DFT results

r2SCAN and r2SCAN+rVV10 run on Ba6BiP3 [#11] finished: static dielectric constant = 16
r2SCAN+rVV10 run on CrMoSe4 [P-6m2], at 600 K (remark: metallic, and in good metals electrons carry most of the heat; the lattice part leaves out scattering by electrons, so may be too high) finished: lattice thermal conductivity κL of an individual 100 nm crystallite along the a axis = 12 W/(m·K), single-grain lattice thermal conductivity κl (b axis, 100 nm grain) = 12 W/(m·K), κL ∥ c (within one 100 nm grain) = 0.30 W/(m·K)
r²SCAN run on CuBO2 [#122] finished: maximum polar-mode LO frequency ωLO = 1062 1/cm
r2SCAN+U and HSE06 run on LiMnO(PO4) [#2] finished: frequency of the most intense IR-active phonon = 564 1/cm, maximum IR mode intensity = 2732 km/mol, total infrared absorption intensity = 11023 km/mol, maximum polar-mode LO frequency ωLO = 1177 1/cm